monoclinic Ba1 Cr1 O6 U1 (C2); r2SCAN+U shifted to the HSE06 gap; calculated onset above band gap 0.19 eV; onset of direct absorption at 10 per μm 3.37 eV; direct absorption at 589 nm 0.00 per μm; efficiency of an ideal solar cell 0.5 μm thick by direct absorption 8.8 %
monoclinic ordered Sn₀.₇₅Ge₀.₂₅Se (Pm); r2SCAN+rVV10 shifted to the HSE06 gap; calculated onset above band gap 0.51 eV; onset of direct absorption at 10 per μm 1.92 eV; direct absorption at 589 nm 24 per μm; efficiency of an ideal solar cell 0.5 μm thick by direct absorption 18.2 %
triclinic Fe3 O24 P6 Sb2 Ti1 (P1); r2SCAN+U shifted to the HSE06 gap; calculated onset above band gap 0.01 eV; onset of direct absorption at 10 per μm 3.65 eV; direct absorption at 589 nm 0.095 per μm; efficiency of an ideal solar cell 0.5 μm thick by direct absorption 5.9 %
orthorhombic Ag8 Se6 Te1 (Pmn2₁); r2SCAN shifted to the HSE06 gap; calculated onset above band gap 0.76 eV; onset of direct absorption at 10 per μm 1.23 eV; direct absorption at 589 nm 23 per μm; efficiency of an ideal solar cell 0.5 μm thick by direct absorption 3.0 %
Ba6P3Br2Cl (P-3m1); r2SCAN+rVV10 shifted to the HSE06 gap; calculated onset above band gap 0.01 eV; onset of direct absorption at 10 per μm 2.54 eV; direct absorption at 589 nm 6.0 per μm; efficiency of an ideal solar cell 0.5 μm thick by direct absorption 25.0 %
monoclinic ordered SnSe₀.₇₅S₀.₂₅ (Pm); r2SCAN+rVV10 shifted to the HSE06 gap; calculated onset above band gap 0.45 eV; onset of direct absorption at 10 per μm 1.86 eV; direct absorption at 589 nm 30 per μm; efficiency of an ideal solar cell 0.5 μm thick by direct absorption 20.2 %
Tb3OsO7 (Cmcm); r2SCAN shifted to the HSE06 gap (remark: 4f levels left out); calculated onset above band gap 0.14 eV; onset of direct absorption at 10 per μm 2.95 eV; direct absorption at 589 nm 0.00 per μm; efficiency of an ideal solar cell 0.5 μm thick by direct absorption 8.5 %
triclinic Cr1 H2 Li1 O10 P2 V1 (P1); r2SCAN+U shifted to the HSE06 gap; calculated onset above band gap 0.04 eV; onset of direct absorption at 10 per μm 3.20 eV; direct absorption at 589 nm 0.00 per μm; efficiency of an ideal solar cell 0.5 μm thick by direct absorption 9.6 %
monoclinic ordered ZnSiAs₁.₅P₀.₅ (C2); r2SCAN shifted to the HSE06 gap; calculated onset above band gap 0.75 eV; onset of direct absorption at 10 per μm 2.90 eV; direct absorption at 589 nm 0.023 per μm; efficiency of an ideal solar cell 0.5 μm thick by direct absorption 8.7 %
monoclinic K2 Pb1 S1 Se1 (P2₁/m); r2SCAN+rVV10 shifted to the HSE06 gap; calculated onset above band gap 0.26 eV; onset of direct absorption at 10 per μm 2.66 eV; direct absorption at 589 nm 4.9 per μm; efficiency of an ideal solar cell 0.5 μm thick by direct absorption 18.9 %
monoclinic ordered Mg₀.₅Cd₀.₅Se (Cm); r2SCAN+rVV10 shifted to the HSE06 gap; calculated onset above band gap 0.06 eV; onset of direct absorption at 10 per μm 3.59 eV; direct absorption at 589 nm 0.00 per μm; efficiency of an ideal solar cell 0.5 μm thick by direct absorption 11.5 %
monoclinic C₁₄H₁₈Cl₄MoN₂ (C2/m); r2SCAN+rVV10 shifted to the HSE06 gap; calculated onset above band gap 1.69 eV; onset of direct absorption at 10 per μm 3.59 eV; direct absorption at 589 nm 0.029 per μm; efficiency of an ideal solar cell 0.5 μm thick by direct absorption 2.1 %
orthorhombic Li5 N4 Np1 (Immm); r2SCAN shifted to the HSE06 gap; calculated onset above band gap 0.33 eV; onset of direct absorption at 10 per μm 2.31 eV; direct absorption at 589 nm 0.58 per μm; efficiency of an ideal solar cell 0.5 μm thick by direct absorption 17.7 %
Na3MnTi2Se6 (P-1); r2SCAN shifted to the HSE06 gap; calculated onset above band gap 0.06 eV; onset of direct absorption at 10 per μm 1.43 eV; direct absorption at 589 nm 17 per μm; efficiency of an ideal solar cell 0.5 μm thick by direct absorption 30.8 %
trigonal Ni1 O8 Pd1 V2 (P3̄m1); r2SCAN+U shifted to the HSE06 gap; calculated onset above band gap 0.14 eV; onset of direct absorption at 10 per μm 2.98 eV; direct absorption at 589 nm 0.00 per μm; efficiency of an ideal solar cell 0.5 μm thick by direct absorption 6.8 %
BiIn2Se4 (P4/nnc); r2SCAN shifted to the HSE06 gap with spin–orbit coupling; calculated onset above band gap 0.27 eV; onset of direct absorption at 10 per μm 2.14 eV; direct absorption at 589 nm 6.4 per μm; efficiency of an ideal solar cell 0.5 μm thick by direct absorption 17.7 %
triclinic Fe10 O11 (P1̄); r2SCAN+U shifted to the HSE06 gap; calculated onset above band gap 0.02 eV; onset of direct absorption at 10 per μm 2.11 eV; direct absorption at 589 nm 8.9 per μm; efficiency of an ideal solar cell 0.5 μm thick by direct absorption 25.6 %
orthorhombic B1 Fe2 O4 (Pmc2₁); r2SCAN+U shifted to the HSE06 gap; calculated onset above band gap 0.00 eV; onset of direct absorption at 10 per μm 0.77 eV; direct absorption at 589 nm 0.63 per μm; efficiency of an ideal solar cell 0.5 μm thick by direct absorption 22.4 %
monoclinic F5 W1 (C2/c); r2SCAN+U+rVV10 shifted to the HSE06 gap; calculated onset above band gap 1.00 eV; onset of direct absorption at 10 per μm 5.53 eV; direct absorption at 589 nm 0.55 per μm; efficiency of an ideal solar cell 0.5 μm thick by direct absorption 8.1 %
PuBr3F (P1); r2SCAN+rVV10 shifted to the HSE06 gap; calculated onset above band gap 0.02 eV; onset of direct absorption at 10 per μm 2.01 eV; direct absorption at 589 nm 12 per μm; efficiency of an ideal solar cell 0.5 μm thick by direct absorption 30.6 %
Mn3Cr2V(PO4)6 (P1); r2SCAN+U shifted to the HSE06 gap; calculated onset above band gap 0.00 eV; onset of direct absorption at 10 per μm 1.55 eV; direct absorption at 589 nm 1.7 per μm; efficiency of an ideal solar cell 0.5 μm thick by direct absorption 30.1 %
ScInS2 (R-3m); r2SCAN shifted to the HSE06 gap; calculated onset above band gap 1.53 eV; onset of direct absorption at 10 per μm 2.65 eV; direct absorption at 589 nm 0.00 per μm; efficiency of an ideal solar cell 0.5 μm thick by direct absorption 3.8 %
Rb2Eu2BiSb (P4mm); r2SCAN+rVV10 shifted to the HSE06 gap; calculated onset above band gap 0.11 eV; onset of direct absorption at 10 per μm 1.74 eV; direct absorption at 589 nm 8.9 per μm; efficiency of an ideal solar cell 0.5 μm thick by direct absorption 28.4 %
monoclinic Po2 Rb1 Ti1 (C2/c); r2SCAN+rVV10 shifted to the HSE06 gap; calculated onset above band gap 0.04 eV; onset of direct absorption at 10 per μm 2.35 eV; direct absorption at 589 nm 3.8 per μm; efficiency of an ideal solar cell 0.5 μm thick by direct absorption 27.8 %